First-principles data

MoAlO4 (space group Cmmm), using the MoInO4 cell parameters / DFT-PBEsol (remark: doubtful: the gap is so narrow that the bands may be crossed or inverted) / calculated band gap 0.09 eV
Sc3As2S (space group P-3m1) / HSE12 / compression modulus 97 GPa